Calculated properties

TaAg₂SbO₆ [R3̄]; MS2 (remark: doubtful: it includes the strain energy of another functional's geometry); mixing enthalpy with respect to R3̄c AgTaO₃ and R3̄c AgSbO₃: -13.38 meV per atom